DFT results

* surface reaction MoF6_ads → MoF5_ads + F_ads on Mo(110) with 10.7 × 10¹⁴ cm⁻² of preadsorbed NH, 1.12 nm² surface supercell: r²SCAN+rVV10//rev-vdW-DF2 (remark: the same calculation in rev-vdW-DF2 missed its lab check on clean surfaces' barriers; any barrier to entering the layer is left out; DFT didn't follow the whole path) energy of the transition state relative to the gas-phase reactant -2.44 eV